First-principles data

amorphous mixed oxide of indium, gallium and zinc in the atomic proportions 1:1:4, In atom (bonded to 5 O; 3.58 Å from the defect) at an O vacancy holding two H (charge 0; as two H on metals; the missing O was bonded to 1 Ga and 2 Zn; nearest metals Zn at 1.8 Å, Zn at 1.9 Å, Ga at 2.4 Å, Zn at 3.3 Å and Ga at 3.3 Å) | HSE06 on r2SCAN geometries (remark: such values missed their lab check, which had only other elements; a learned potential made the glass) | ¹¹⁵In NMR quadrupolar coupling parameter C_Q -245 MHz
gaseous CHBr2⁺, singlet, cation of: dibromomethyl radical | ωB97X-D3(BJ) | distance between C and H 1.089 Å | central atom–ligand distance d(C–Br) 1.772 Å | Br-C-Br bond angle 125 degrees | angle subtended at C by Br and H 118 degrees
positively charged hydrogen interstitial bound to O at the 180° domain wall on the (10-10) plane of wurtzite ZnO, IDB*-type inversion domain wall (zigzag), defect in the +1 charge state, areal defect density 1/101 Å⁻², flat-wall migration | PBEsol on r2SCAN+rVV10 geometries (remark: not checked against measurements) | pristine-wall migration barrier for the same area of wall 1.460 eV
W(110) with 0.9 O/nm² on the terrace, etch step *W + *O → WO(g) (the W is an adatom, and takes O from the terrace), simulation cell with a 1.13 nm² cross-section parallel to the surface | r2SCAN+rVV10 (remark: not checked against measurements; its electronic state is in doubt) | energy of reaction with the products at infinite separation 7.34 eV | product desorption energy 6.54 eV | product desorption energy from the most stable adsorption geometry found 6.71 eV
amorphous In-Zn-O with In:Zn = 2:1, O atom (of those within 4 Å) whose 1s level changes most at an O vacancy holding one H (charge -1; with two electrons trapped on metals) | r2SCAN ΔSCF (remark: not checked against measurements; a learned potential made the glass; most sites may ionize in a larger cell; some sites aren't minima in HSE06; most sites include a lasting rearrangement of the glass; most sites are probably less stable than at charge +1) | 1σ spread of the O 1s core-level binding-energy shift over 4 sites 0.37 eV
SnNi2P (No. 62), r²SCAN geometry, b < c < a setting | PBEsol + Boltzmann transport with a constant mean free path (remark: not checked against measurements) | transverse orbital magnetoresistance Δρ/ρ at Bλ = 100 T nm (averaged over three axes) 3.3 % | transverse orbital magnetoresistance Δρ/ρ at Bλ = 1000 T nm (averaged over three axes) 49 % | ordinary (orbital) longitudinal magnetoresistance averaged over three axes at a field–mean-free-path product of 100 T nm 1.7 % | ordinary (orbital) longitudinal magnetoresistance averaged over three axes at a field–mean-free-path product of 1000 T nm 18 %
reduced-density amorphous InGaZnO4 (ρ = 4.75 g cm⁻³), O atom (bonded to 3 In; to 3 In and 1 Zn without the defect; 2.72 Å from the defect) at an O vacancy holding one H (charge -1; as H on metal; the missing O was bonded to 1 In, 2 Ga and 1 Zn; nearest metals Ga at 1.9 Å, Ga at 2.2 Å, In at 2.3 Å, Ga at 2.9 Å and Zn at 3.0 Å) | HSE06 on r2SCAN geometries (remark: such values missed their lab check; a learned potential made the glass; metals trap two of the electrons, and in HSE06 such forms are almost never as stable as charge +1) | ¹⁷O quadrupolar coupling constant C_Q -2.92 MHz
H interstitial in 3:1:2 (In:Ga:Zn) amorphous In-Ga-Zn oxide, mean of the values at the individual sites | r²SCAN (remark: a learned potential made the glass; not checked against measurements) | minimum one-hop energy barrier, proton to another O atom, q = +1 0.68 eV
gaseous SCl2⁻, doublet, anion of: sulfur dichloride | ωB97X-D3(BJ) | Hirshfeld charge on S -0.19 e | least positive Hirshfeld partial charge among the chlorine atoms -0.41 e | highest q_Hirshfeld among the Cl atoms -0.40 e | spin population (Hirshfeld) of the sulfur atom 0.68 | Hirshfeld spin population on each Cl atom 0.16
aqueous cleavage of the Si-O bond of SiF3-OSO2OH (a cluster model of SiO2 in sulfuric acid) by F⁻, 3 additional explicit H₂O, etchant at 1 mol L⁻¹, associative reaction path | ωB97M-V/C-PCM//B3LYP-D4 (remark: this method missed its lab check; in ωB97M-V/SMD it lies below a neighboring minimum, so is no barrier from that side) | Gibbs free energy of TS3 (2 H transfers) relative to the separated reactants at 25 °C -100.5 kJ mol⁻¹
dissociation of adsorbed Ir(cyclo[CCHCHCHCH]) into Ir* and cyclo[CCHCHCHCH]* on Ir(211) | RPBE//rev-vdW-DF2 | activation barrier relative to the adsorbed reactant 1.32 eV
hydroxylated monoclinic ZrO2 (-111) surface with a bridging OH density of 4.5 nm⁻², tricarbonyl(trimethylenemethane)ruthenium adsorbed on a full inhibitor layer of acetic acid (bound by AcOH + OH* → C2H3O2* + H2O; 4.5 per nm²), cell footprint 1.33 nm² | transition-state theory on ωB97M-V//r2SCAN+rVV10 (remark: not checked against measurements; with estimated vibrations) | Arrhenius activation energy for molecular desorption (250 °C) 0.78 eV | decadic logarithm of the molecular desorption rate constant in s⁻¹ at 150 °C 8.5 | decadic logarithm of the molecular desorption rate constant in s⁻¹ at 250 °C 10.3 | decadic logarithm of the molecular desorption rate constant in s⁻¹ at 350 °C 11.5
interstitial Ru in amorphous Ta50Si20N30, inserted into the largest voids, then relaxed, average over sites | r²SCAN (remark: a learned potential made the glass) | atoms-in-molecules (AIM) charge on Ru at the saddle of the easiest diffusion jump -0.97 e | Bader volume of Ru at the transition state of the easiest hop 18.3 Å³ | Ru magmom at the transition state of the easiest hop 0.0 μB | nearest-neighbor distance of Ru at the saddle point of the lowest-barrier hop 2.18 Å
ordered Hf0.5Zr0.5O2 (No. 7), C_O–Va_O, polar orthorhombic phase, alternating Hf and Zr (001) planes, charge state -2, at the O site coordinated by 2 Hf (2.13–2.25 Å) and 2 Zr (2.13–2.26 Å) and the O site coordinated by 2 Hf (2.12–2.24 Å) and 2 Zr (2.15–2.26 Å) | r²SCAN (remark: such values missed their lab check) | O 1s initial-state CLS (binding-energy scale, perfect-crystal reference) of one atom at a distance of 2.7 Å from the defect centre -0.47 eV | O 1s initial-state CLS (binding-energy scale, perfect-crystal reference) of one atom at a distance of 2.8 Å from the defect centre -0.26 eV | O 1s initial-state CLS (binding-energy scale, perfect-crystal reference) of one atom at a distance of 2.9 Å from the defect centre -0.48 eV | O 1s EB(defective) − EB(pristine), initial state only, single atom, 3rd highest value of 3 kinds of site at 3.0 Å from the defect centre -0.38 eV | oxygen 1s initial-state chemical shift in binding energy, referenced to the perfect lattice, for the atom with the 2nd highest value among 3 distinct kinds lying 3.0 Å from the centre of the defect -0.24 eV | initial-state O 1s ΔBE referenced to the defect-free host (1 atom, distance to defect center 3.0 Å, algebraic maximum over 3 nonequivalent sites at that distance) -0.18 eV
reactant complex of the gas-phase ligand exchange RhCl(CO)2 + Al(N(CH3)2)3 → Rh(N(CH3)2)(CO)2 + Al(N(CH3)2)2Cl, calculated as a singlet | ωB97X-D3(BJ) | r_Al–Cl (bond formed during the reaction) 4.06 Å | bond order (Mayer) of the Al–Cl bond formed on going from reactants to products 0.00
MoSi2-type CuHf2 (No. 139), r2SCAN lattice parameters and atomic positions | HSE | (ρ₀λ)_a, constant mean free path 15.7 ×10⁻¹⁶ Ω m² | product of bulk resistivity and electron mean free path for current along c, with constant mean free path 26.8 ×10⁻¹⁶ Ω m² | ρλ (constant λ, from direction-averaged σ) 18.2 ×10⁻¹⁶ Ω m²
amorphous mixed oxide of indium, gallium and zinc in the atomic proportions 5:1:3, In atom (bonded to 6 O at 2.06 to 2.37 Å), defect-free quenched configuration #3 | HSE06 on r2SCAN geometries (remark: such values missed their lab check, which had only other elements; a learned potential made the glass) | ¹¹⁵In NMR quadrupolar coupling parameter C_Q 254 MHz
the second transition state in the aqueous cleavage of the Ge-O bond of Ge(OH)3-OGeH3 (a cluster model of GeO2) by H3PO4, 3 further explicit waters, etchant at 1 mol/L, associative path; at this point: H transfer | B3LYP-D4/C-PCM | distance between the central Ge and the leaving O 1.846 Å | imaginary frequency magnitude 644 cm-1
TiB2 (titanium diboride) (No. 191), Cu dissolved, Δμi ≤ 0 and vacancy E_f ≥ 0 as the only bounds on the rich limits, no limits from other compounds | r²SCAN (remark: not checked against measurements; may not be converged with the cell's size; this route is in doubt) | activation energy for interstitial diffusion at equilibrium under Ti-rich conditions, referenced to the most stable site 7.19 eV | activation energy for interstitial diffusion at equilibrium under B-rich conditions, referenced to the most stable site 7.26 eV
Pd monomer on Co(0001) | transition-state theory on r2SCAN+rVV10 with RPBE's prefactor (remark: this method missed its lab check on barriers; only a scale, as the barrier is under 3 kT) | per-path rate constant for hopping in the lowest-barrier direction at 250 °C 1.5e+11 s⁻¹ | per-path rate constant for hopping in the lowest-barrier direction at 400 °C 2.5e+11 s⁻¹
fluorine-functionalized amorphous SiO2 at a coverage of 4.1 F/nm², reaction MoCl5 → MoCl4* + Cl*, surface cell area 1.45 nm², p = 10 Pa | transition-state theory on optB88-vdW//r2SCAN+rVV10 (remark: r2SCAN+rVV10 missed its lab check on sticking probabilities; one patch of a glass that a learned potential made; the slab has a lower form; with estimated vibrations) | decadic logarithm of the rate coefficient in s⁻¹ for reaction out of the adsorbed state at 250 °C -13.8
WCl5 on clean Ge(100)-p(2×2) with buckled dimers, intact molecule, surface coverage 0.78 nm^-2 | r2SCAN+rVV10 (remark: this method missed its lab check; the gap nearly closes, so it's sensitive to the cell and method) | adsorption energy (negative if bound) -2.23 eV
amorphous In-Ga-Zn oxide (In:Ga:Zn = 1:1:2), Zn atom (bonded to 4 O; to 5 O without the defect; 2.42 Å from the defect) at interstitial H (charge -1; as a hydroxyl; nearest metals Zn at 2.4 Å, Zn at 2.4 Å, Zn at 2.5 Å, Ga at 2.8 Å and In at 3.0 Å) | r²SCAN (remark: not checked against measurements; a learned potential made the glass; it may ionize in a larger cell; metals trap two of the electrons, and in HSE06 such forms are almost never as stable as charge +1; without the cell's charged background, about 0.2 eV higher per unit of positive charge; with the core hole its sign may differ) | initial-state Zn 1s core-level binding energy shift relative to the Zn average in the defect-free film 0.52 eV | initial-state ΔBE(Zn 1s) vs. the same atom without the defect 0.34 eV
Hf0.5Zr0.5O2 in the tetragonal P42/nmc structure with Al replacing 12.5% of the cations, charge-balanced by vacancies on 3.12% of the O sites, zero external stress, random alloy modelled by one Hf14Zr14Al4O62 SQS | HSE06 on r2SCAN+rVV10 geometries (remark: not checked against measurements; the tetragonal cell is distorted, and is tetragonal only on average) | calculated electronic band gap (counting any defect levels) 5.46 eV
polar orthorhombic (Pca21) HfO2, (111) film, εxx = εyy = -3% | r2SCAN+rVV10 | average dynamical charge of Hf, Born (transverse) 5.21 e | average dynamical charge of O, Born (transverse) -2.60 e
amorphous Ta2O5 surface with an OH density of 4.7 nm⁻², reaction O-H* + HfCl4 → O-HfCl3* + HCl at a full inhibitor layer of trimethoxy(propyl)silane (bound by Si(nPr)(OMe)3 + H* → SiC5H13O2* + CH4O; 1.6 per nm²), surface cell area 1.27 nm², p = 10 Pa | transition-state theory on r2SCAN+rVV10 (remark: not checked against measurements; one patch of a glass that a learned potential made; the slab has a lower form; with estimated vibrations) | kB T² d ln k/dT for the reaction from the adsorbed state at 250 °C 0.65 eV | log₁₀ of the Arrhenius prefactor for the surface reaction starting from the adsorbed state, in s⁻¹, at 250 °C 13.1 | decadic logarithm of the rate coefficient in s⁻¹ for reaction out of the adsorbed state at 250 °C 6.9 | log10 of the backward rate constant (s⁻¹) at 250 °C 10.2 | −kB d ln k_des/d(1/T) of the gaseous product at 250 °C 0.34 eV | log10 of the prefactor of desorption of the gaseous product in s⁻¹ at 250 °C 15.5
Ru(0001) slab with an ordered (2×2) overlayer of O adatoms in threefold hcp positions (¼ monolayer), C atom (bonded to H, N and C; one of 2 alike) of intact adsorbed pyridine, adsorbed at an areal density of 0.99/nm² | RPBE ΔSCF on r2SCAN+rVV10 geometries (remark: not checked against measurements) | core-level C 1s binding-energy shift (relative to C bonded to H, N and C in gaseous pyridine, after adding the adsorbate-free surface's work function) -1.28 eV
Ni2Si (Pnma), F migration by the interstitial mechanism, at the highest saddle for diffusion in three dimensions, F next to 2 Si and 4 Ni | r²SCAN (remark: rough, from a coarse k-mesh) | Ω_rel 13.7 Å³
reaction 2 Ru(dmbd)(CO)3(g) + 3 SiH4(g) → Ru2Si3(s) + 6 C2H2(g) + 6 CO(g) + 10 H2(g), dmbd: 2,3-dimethylbutadiene | CCSD(T) with measured sublimation enthalpies and rev-vdW-DF2's formation energy of the solid | enthalpy change of the reaction at 298 K 13.21 eV
amorphous HfSiO4, reaction Hf-O + NH3 → Hf-NH2 + H-O of one molecule with one Hf-O bond, at one 1.97 Å bond picked for a low transition state and for a low product, with the attacked Hf bonded to 6 O, and the leaving O to 2 Hf at an angle of 107° to the bond | transition-state theory on r2SCAN+rVV10 (remark: not checked against measurements; a learned potential made the glass; other bonds change too; includes the molecule's move from another atom, where it may react more easily; the attacked bond doesn't fully break; no tunnelling or back reaction) | log10 of the pre-exponential factor in s⁻¹ at 25 °C, including the zero-point contribution 14.9 | log10 of the pre-exponential factor in s⁻¹ at 400 °C, including the zero-point contribution 13.7 | log10 of the pre-exponential factor in s⁻¹ at 900 °C, including the zero-point contribution 13.4
[ZrCl6]²⁻(aq), oct., spin mult. 1 | ωB97M-V/SMD//B3LYP-D4 with no outer waters | Zr–Cl Wiberg bond index 0.71
BN (F-43m), Y on B's site, neutral | HSE (remark: from a small supercell, whose images affect the defect strongly) | interatomic separation r(Y-N) for the 4 N atoms closest to Y 1.96 Å | k_stretch(Y–N) for the 4 nearest N atoms 27.8 eV/Å²